DFT results

Compound  Symmetry  Functional  Magnetic moment [μB per atom]
ThNi₂Si  No. 194  r2SCAN meta-GGA  0.00
WMoS4  Pm  r2SCAN+rVV10  0.00
LiTaFe₂H₆  No. 225  r2SCAN meta-GGA  0.00
Ba₃Lu₂O₆  No. 139  r2SCAN meta-GGA  0.00